First-principles data

Compound  Space group  Functional  Remark  Result
MgHg2ZnTe4  R3m  PET-OMat-S (machine-learned potential)  -  modulus of rigidity (Hill average) 13.91 GPa; VRH Young's modulus 36.86 GPa; elastic stiffness constant C11 57.15 GPa; elastic stiffness constant C12 25.56 GPa; elastic stiffness constant C13 21.71 GPa; elastic stiffness constant C33 63.02 GPa
Sn2Cd3Se2Te3  C2/m, monoclinic  PET-OMAD-S (machine-learned potential)  -  modulus of rigidity (Hill average) 24.43 GPa; VRH Young's modulus 63.23 GPa; Poisson's ratio ν_H in the Hill approximation 0.294; aggregate compressional wave velocity V_P 3.467 km s⁻¹; polycrystalline transverse sound velocity 1.873 km s⁻¹; Debye temperature from elastic wave velocities 208.5 K
HgZn5S5Se  P3m1  Stillinger-Weber (force field)  -  modulus of rigidity (Hill average) 27.47 GPa; VRH Young's modulus 74.17 GPa; elastic stiffness constant C11 119.0 GPa; elastic stiffness constant C12 62.25 GPa; elastic stiffness constant C13 62.31 GPa; elastic stiffness constant C33 131.1 GPa
Mo2Ti3Hf2N7  R3m, rhombohedral  PET-OMat-S (machine-learned potential)  -  modulus of rigidity (Hill average) 114.6 GPa; VRH Young's modulus 300.7 GPa; elastic stiffness constant C11 397.9 GPa; elastic stiffness constant C12 176.5 GPa; elastic stiffness constant C13 217.2 GPa; elastic stiffness constant C33 378.2 GPa
CoNi5  C2/m, monoclinic  MEAM (force field)  -  modulus of rigidity (Hill average) 93.10 GPa; VRH Young's modulus 241.0 GPa; Poisson's ratio ν_H in the Hill approximation 0.294; aggregate compressional wave velocity V_P 5.992 km s⁻¹; polycrystalline transverse sound velocity 3.236 km s⁻¹; Debye temperature from elastic wave velocities 483.9 K
YNbO4  I4_1/amd, tetragonal  MACE-MPA-0 (machine-learned potential)  -  modulus of rigidity (Hill average) 27.53 GPa; VRH Young's modulus 76.86 GPa; elastic stiffness constant C11 215.0 GPa; elastic stiffness constant C12 74.15 GPa; elastic stiffness constant C13 76.34 GPa; elastic stiffness constant C33 224.1 GPa
CsMgIrCl6  P312  r²SCAN  -  modulus of rigidity (Hill average) 9.19 GPa; VRH Young's modulus 24.00 GPa; elastic stiffness constant C11 41.37 GPa; elastic stiffness constant C12 15.44 GPa; elastic stiffness constant C13 12.24 GPa
In6AsN5  P31m, trigonal  PBEsol  -  modulus of rigidity (Hill average) 45.27 GPa; VRH Young's modulus 120.1 GPa; elastic stiffness constant C11 178.6 GPa; elastic stiffness constant C12 88.08 GPa; elastic stiffness constant C13 75.37 GPa; elastic stiffness constant C33 199.8 GPa
CaPdSb  P6_3/mmc, hexagonal  PET-OMat-S (machine-learned potential)  -  modulus of rigidity (Hill average) 17.64 GPa; VRH Young's modulus 47.40 GPa; elastic stiffness constant C11 120.5 GPa; elastic stiffness constant C12 83.74 GPa; elastic stiffness constant C13 39.27 GPa; elastic stiffness constant C33 34.79 GPa
FeCo2Pd  P4/mmm, tetragonal  EAM (force field)  -  modulus of rigidity (Hill average) 54.11 GPa; VRH Young's modulus 146.4 GPa; elastic stiffness constant C11 200.7 GPa; elastic stiffness constant C12 149.2 GPa; elastic stiffness constant C13 147.9 GPa; elastic stiffness constant C33 200.8 GPa
Ru2Al3Ga  C2, monoclinic  PET-OMat-S (machine-learned potential)  -  modulus of rigidity (Hill average) 86.57 GPa; VRH Young's modulus 220.2 GPa; Poisson's ratio ν_H in the Hill approximation 0.272; aggregate compressional wave velocity V_P 6.326 km s⁻¹; polycrystalline transverse sound velocity 3.541 km s⁻¹; Debye temperature from elastic wave velocities 485.2 K
Mn2HfTeO8  Cmmm, orthorhombic  PBEsol  -  modulus of rigidity (Hill average) 93.03 GPa; VRH Young's modulus 242.6 GPa; largest on-site spin moment 2.850 Bohr magnetons; Poisson's ratio ν_H in the Hill approximation 0.304; aggregate compressional wave velocity V_P 6.967 km s⁻¹; polycrystalline transverse sound velocity 3.697 km s⁻¹
In5Sn2  C2/m, monoclinic  MACE-MPA-0 (machine-learned potential)  doubtful: it relaxed to a cell whose proportions differ from the given one's by over 8%  modulus of rigidity (Hill average) 4.34 GPa; VRH Young's modulus 12.49 GPa; Poisson's ratio ν_H in the Hill approximation 0.439; aggregate compressional wave velocity V_P 2.374 km s⁻¹; polycrystalline transverse sound velocity 0.786 km s⁻¹; Debye temperature from elastic wave velocities 88.32 K
Cu3TaS3Te  R3m, rhombohedral  PBEsol  -  modulus of rigidity (Hill average) 28.14 GPa; VRH Young's modulus 69.79 GPa; elastic stiffness constant C11 77.24 GPa; elastic stiffness constant C12 22.34 GPa; elastic stiffness constant C13 32.00 GPa
C5H8BrIN2OS  P-1, triclinic  r²SCAN+D3(BJ)  -  modulus of rigidity (Hill average) 5.51 GPa; VRH Young's modulus 14.36 GPa; Poisson's ratio ν_H in the Hill approximation 0.303
LaKSeTe  R3m  PET-OMat-S (machine-learned potential)  -  modulus of rigidity (Hill average) 16.42 GPa; VRH Young's modulus 41.11 GPa; elastic stiffness constant C11 55.88 GPa; elastic stiffness constant C12 16.70 GPa; elastic stiffness constant C13 16.62 GPa; elastic stiffness constant C33 39.66 GPa